{"compound": "gas-phase dissociation GeMe3(OH)⁺ → GeMe2(OH) + CH3⁺", "method": "ωB97M-V//ωB97X-D3(BJ)", "remark": "not checked against measurements", "fragmentation energy at 0 K [eV]": 3.98}
{"compound": "anion dissociation (MoOBr₂⁻ → MoOBr + Br⁻, gas phase)", "method": "ωB97M-V//ωB97X-D3(BJ)", "remark": "not checked against measurements", "fragmentation energy at 0 K [eV]": 2.80}